Computed values

IrLi in P6̄m2, No. 187, (101̄1) single crystal, in-plane transport perpendicular to [1̄21̄0], fully diffuse surface scattering (p = 0); r2SCAN + a Boltzmann size-effect model (remark: not checked against measurements; its bulk resistivity comes from a calculation that missed its lab check); resistivity of a 5 nm wide square wire at 295 K: 3770 μΩ·cm; resistivity of a 10 nm wide square wire at 295 K: 2300 μΩ·cm; resistivity of a 20 nm wide square wire at 295 K: 1580 μΩ·cm
D022 Ga₃Hf, single-crystalline, (110) top surface, I ∥ [11̄1], specularity parameter p = 0 at all surfaces; r2SCAN + a Boltzmann size-effect model (remark: not checked against measurements; its bulk resistivity comes from a calculation that missed its lab check); resistivity of a 5 nm wide square wire at 295 K: 43.5 μΩ·cm; resistivity of a 10 nm wide square wire at 295 K: 27.5 μΩ·cm; resistivity of a 20 nm wide square wire at 295 K: 19.4 μΩ·cm
AuInLi₂ in F4̄3m, No. 216, single-crystalline, (111) top surface, I ∥ [101̄], specularity parameter p = 0 at all surfaces; r2SCAN + a Boltzmann size-effect model (remark: not checked against measurements; its bulk resistivity comes from a calculation that missed its lab check); resistivity of a 5 nm wide square wire at 295 K: 29.0 μΩ·cm; resistivity of a 10 nm wide square wire at 295 K: 18.7 μΩ·cm; resistivity of a 20 nm wide square wire at 295 K: 13.5 μΩ·cm
Heusler AlNi₂Sc, (111) single crystal, in-plane transport perpendicular to [101̄], fully diffuse surface scattering (p = 0); r2SCAN + a Boltzmann size-effect model (remark: not checked against measurements; its bulk resistivity comes from a calculation that missed its lab check); resistivity of a 5 nm wide square wire at 295 K: 35.0 μΩ·cm; resistivity of a 10 nm wide square wire at 295 K: 23.8 μΩ·cm; resistivity of a 20 nm wide square wire at 295 K: 18.4 μΩ·cm
Al₃Ir in P6₃/mmc, No. 194, Fuchs–Sondheimer p = 0, no grain-boundary scattering, averaged over orientations; r2SCAN + a Boltzmann size-effect model (remark: not checked against measurements; its bulk resistivity comes from a calculation that missed its lab check; the lattice has imaginary phonons at 295 K in one or more functionals); resistivity of a 5 nm wide square wire at 295 K: 105 μΩ·cm; resistivity of a 10 nm wide square wire at 295 K: 68.1 μΩ·cm; resistivity of a 20 nm wide square wire at 295 K: 47.9 μΩ·cm; resistivity of a 50 nm wide square wire at 295 K: 34.8 μΩ·cm
rock-salt CTa in Fm3̄m, No. 225, (001) single crystal, in-plane transport perpendicular to [110], fully diffuse surface scattering (p = 0); r2SCAN + a Boltzmann size-effect model (remark: not checked against measurements; its bulk resistivity comes from a calculation that missed its lab check; the phonons aren't converged); resistivity of a 5 nm wide square wire at 295 K: 34.6 μΩ·cm; resistivity of a 10 nm wide square wire at 295 K: 27.3 μΩ·cm; resistivity of a 20 nm wide square wire at 295 K: 23.9 μΩ·cm
CrB-type BNb, Fuchs–Sondheimer p = 0, no grain-boundary scattering, averaged over orientations; r2SCAN + a Boltzmann size-effect model (remark: not checked against measurements; its bulk resistivity comes from a calculation that missed its lab check); resistivity of a 5 nm wide square wire at 295 K: 39.1 μΩ·cm; resistivity of a 10 nm wide square wire at 295 K: 24.5 μΩ·cm; resistivity of a 20 nm wide square wire at 295 K: 17.0 μΩ·cm; resistivity of a 50 nm wide square wire at 295 K: 12.5 μΩ·cm
ε-Au₃In, averaged over crystallographic orientations, no grain boundaries, Fuchs-Sondheimer p = 0, b > a; PBEsol + a Boltzmann size-effect model (remark: not checked against measurements; its bulk resistivity comes from a calculation that missed its lab check); resistivity of a 5 nm wide square wire at 295 K: 28.2 μΩ·cm; resistivity of a 10 nm wide square wire at 295 K: 18.7 μΩ·cm; resistivity of a 20 nm wide square wire at 295 K: 13.9 μΩ·cm; resistivity of a 50 nm wide square wire at 295 K: 11.1 μΩ·cm
CuNi₂Ti in Pmmn, No. 59, averaged over crystallographic orientations, no grain boundaries, Fuchs-Sondheimer p = 0, b > a; r2SCAN + a Boltzmann size-effect model (remark: not checked against measurements; its bulk resistivity comes from a calculation that missed its lab check); resistivity of a 5 nm wide square wire at 295 K: 45.9 μΩ·cm; resistivity of a 10 nm wide square wire at 295 K: 31.2 μΩ·cm; resistivity of a 20 nm wide square wire at 295 K: 23.8 μΩ·cm; resistivity of a 50 nm wide square wire at 295 K: 19.5 μΩ·cm
A15 Mo3Si in Pm-3n, (110) top surface, current along [001], single crystal with fully diffuse surfaces; r2SCAN + a Boltzmann size-effect model (remark: not checked against measurements; its bulk resistivity comes from a calculation that missed its lab check); resistivity of a 5 nm wide square wire at 295 K: 33.2 μΩ·cm; resistivity of a 10 nm wide square wire at 295 K: 22.8 μΩ·cm; resistivity of a 20 nm wide square wire at 295 K: 17.6 μΩ·cm
L1₂-ordered AgPt₃, Fuchs–Sondheimer p = 0, no grain-boundary scattering, averaged over orientations; r2SCAN+SOC + a Boltzmann size-effect model (remark: not checked against measurements; its bulk resistivity comes from a calculation that missed its lab check); resistivity of a 5 nm wide square wire at 295 K: 29.7 μΩ·cm; resistivity of a 10 nm wide square wire at 295 K: 21.7 μΩ·cm; resistivity of a 20 nm wide square wire at 295 K: 17.5 μΩ·cm; resistivity of a 50 nm wide square wire at 295 K: 15.1 μΩ·cm
NiAs-type IrSn in P6₃/mmc, No. 194, Fuchs–Sondheimer p = 0, no grain-boundary scattering, averaged over orientations; r2SCAN+SOC + a Boltzmann size-effect model (remark: not checked against measurements; its bulk resistivity comes from a calculation that missed its lab check); resistivity of a 5 nm wide square wire at 295 K: 38.1 μΩ·cm; resistivity of a 10 nm wide square wire at 295 K: 25.7 μΩ·cm; resistivity of a 20 nm wide square wire at 295 K: 19.4 μΩ·cm; resistivity of a 50 nm wide square wire at 295 K: 15.7 μΩ·cm
V3B4 in Immm, (101) top surface, current in that plane and perpendicular to [010], single crystal with fully diffuse surfaces; r2SCAN + a Boltzmann size-effect model (remark: not checked against measurements; its bulk resistivity comes from a calculation that missed its lab check); resistivity of a 5 nm wide square wire at 295 K: 30.0 μΩ·cm; resistivity of a 10 nm wide square wire at 295 K: 19.9 μΩ·cm; resistivity of a 20 nm wide square wire at 295 K: 15.0 μΩ·cm
Al₂Mg in I4₁/amd, No. 141, (001) single crystal, in-plane transport perpendicular to [100], fully diffuse surface scattering (p = 0); r2SCAN + a Boltzmann size-effect model (remark: not checked against measurements; its bulk resistivity comes from a calculation that missed its lab check); resistivity of a 5 nm wide square wire at 295 K: 18.7 μΩ·cm; resistivity of a 10 nm wide square wire at 295 K: 12.0 μΩ·cm; resistivity of a 20 nm wide square wire at 295 K: 8.61 μΩ·cm
Pb in Fm3̄m, No. 225, (110) single crystal, in-plane transport perpendicular to [11̄0], fully diffuse surface scattering (p = 0); r2SCAN + a Boltzmann size-effect model (remark: not checked against measurements; the phonons aren't converged; the lattice has imaginary phonons at 295 K in one or more functionals); resistivity of a 5 nm wide square wire at 295 K: 36.3 μΩ·cm; resistivity of a 10 nm wide square wire at 295 K: 26.8 μΩ·cm; resistivity of a 20 nm wide square wire at 295 K: 22.0 μΩ·cm
AlMgSi in Pnma, No. 62, (100) single crystal, in-plane transport perpendicular to [010], fully diffuse surface scattering (p = 0); r2SCAN + a Boltzmann size-effect model (remark: not checked against measurements; its bulk resistivity comes from a calculation that missed its lab check); resistivity of a 5 nm wide square wire at 295 K: 34.4 μΩ·cm; resistivity of a 10 nm wide square wire at 295 K: 23.0 μΩ·cm; resistivity of a 20 nm wide square wire at 295 K: 16.7 μΩ·cm